Crystal; Symmetry; System; lab value; Functional; Calculated electronic band gap [eV]
KNb2O6Sc; P4/mmm; -; -; PW91; 0.0
Cd2SSe; R3m; -; -; revPBE; 0.8
Li2Na2NbO12Ta3; R3; -; -; DFT (PBE); 3.2
B6Sb; R-3m; -; -; DFT (PBE); 2.0
boron nitride; Fmm2; ε_[100] = -2.4%, uniaxial; unstrained BN (hexagonal, P63/mmc): band gap = 6.0 eV (direct); LDA (VWN); 3.1
MoTi; Cmmm; +1.12% [100]/[010] shear strain; -; WC; 0.0
hafnium titanate; P-4m2; -; HfTiO4 (orthorhombic, Pbcn): optical gap = 3.42 eV (nanostructure, nanocrystalline sputtered film, allowed indirect transition, optical transmission); HSE06+D3(BJ); 4.0
rutile-type zirconia; -; -1% (001) biaxial strain; ZrO2 (phase not stated): band gap = 5.8 eV (gate oxide); DFT (PBE); 3.7